Computed values

Ti₂HfSrBa₂O₉ [Cmmm] / DFT-PBE (remark: doubtful: the cell and its end members may not have kept one structure) / ΔE_mix vs. Cmmm Ba₂SrTi₃O₉ and Cmmm Ba₂SrHf₃O₉: 10.64 meV/atom
Mg5ZnO6 [Cmmm], neutral Mg vacancy (site 3 of 3), 24-atom cell, from the pure elements / DFT-PBEsol / defect formation energy: 7.85 eV
Be₈SbTe₇ [Fmm2], close pair / MACE-MPA-0 (machine-learned potential) / pair binding energy (negative = bound): -0.131 eV
(1 0 0)-oriented ThSb₂ surface [P4/nmm], 6.5 Å film / DFT-r2SCAN / mean NN distance: 3.124 Å / z_max − z_min of the slab's atomic positions: 4.458 Å / minimum interatomic distance: 3.089 Å